Computed values

Calculations on the neutral Va_Te defect (site 2 of 3) in Cd₂STe in P3m1 (vs. pure elements, 36 atoms/cell) with PET-MAD-S 1.6 (machine-learned potential) yield a formation energy E_f of 2.30 eV. Calculations on the Ag_Al defect in gahnite (ZnAl₂O₄) (6.25% Ag-doped) with LDA yield a total spin magnetic moment of the cell of 2 Bohr magnetons and a highest spin moment of any atom of 0.699 Bohr magnetons. With BEEF-vdW, we obtain for As substituting for N in Sc2TiSnN in P4/mmm (1 in 6) a DOS near EF (about ±0.4 eV) of 0.883 states/eV per atom. With HSE06, we obtain for P substituting for Se in Ba4BiSe2 in I41/amd (1 in 8) a DOS near EF (about ±0.4 eV) of 0.534 states/eV per atom.